{"compound": "Al3Ga3As4Bi2", "space_group": "Cm", "method": "DFT (PBE)", "heat of formation [eV/atom]": -0.23}